## CdHOBr (P63mc)
AM05 results
calculated band gap: 1.58 eV